Calculations on a carbon-on-silicon antisite defect next to silicon-site magnesium in 4H-SiC (S = 1 defect in 4H, Q = 0, occupying Si_h and Si_k, ~C1 symmetry) with PBEsol on HSE06 geometries (remark: the ground state is unsure) yield a net spin magnetization summed over all C sites of 1.81 electrons, a net spin magnetization summed over all Mg sites of 0.05 electrons and a net spin magnetization summed over all Si sites of 0.14 electrons.
With HSE06, we obtain for a substitutional magnesium atom next to a substitutional oxygen atom in C in Fd3̄m, No. 227 (charge state +1, total spin 3/2, point group approx. Cs) (remark: the ground state is unsure) a net spin magnetization summed over all C sites of 2.77 electrons, a net spin magnetization summed over all Mg sites of 0.13 electrons and a net spin magnetization summed over all O sites of 0.10 electrons.
Calculations on oxygen-site carbon next to hafnium-site magnesium in monoclinic HfO₂ in P2₁/c, No. 14 (Q = 0, S = 1, O site, CN 3, avg. d(O–Hf) = 2.08 Å, ~C1) with HSE06 (remark: the ground state is unsure) yield a net spin magnetization summed over all C sites of 1.24 electrons, a net spin magnetization summed over all Hf sites of 0.22 electrons, a net spin magnetization summed over all Mg sites of 0.03 electrons and a net spin magnetization summed over all O sites of 0.52 electrons.
Calculations on C on O's site next to Si on Ga's site in beta-Ga2O3 in C2/m (charge 0, spin 1/2, on the Ga site with 4 O at a mean 1.84 Å and the O site with 3 Ga at a mean 1.87 Å, about C1 symmetry) with DD-PBE0 on HSE06 geometries yield a net spin magnetization summed over all C sites of 0.80 electrons, a net spin magnetization summed over all Ga sites of 0.01 electrons, a net spin magnetization summed over all O sites of 0.16 electrons and a net spin magnetization summed over all Si sites of 0.03 electrons.
Calculations on nitrogen-site carbon next to silicon-site magnesium in beta-Si₃N₄ (defect charge 0, S = 1/2, N position (3 × Si, d_avg = 1.73 Å), ~C1 point symmetry) with PBEsol on HSE06 geometries yield a net spin magnetization summed over all C sites of 0.59 electrons, a net spin magnetization summed over all Mg sites of 0.05 electrons, a net spin magnetization summed over all N sites of 0.29 electrons and a net spin magnetization summed over all Si sites of 0.07 electrons.